DFT results

[LDA on r2SCAN+rVV10 geometries] unsupported 6-cation-layer (001) slab cleaved from ferroelectric o-HfO2 (Pca21), c as the polar axis, (1×2) cell, adsorbates: 2 OH⁻ (positive face) and 2 H⁺ (negative face), defects per 52 Å² cell: 1 Mg_Hf and 1 V_O, dopant site: outermost cation layer at the negative polar face (remark: not checked against measurements): solution energy (taking up rock-salt MgO and giving off monoclinic HfO2) = -0.262 eV per Mg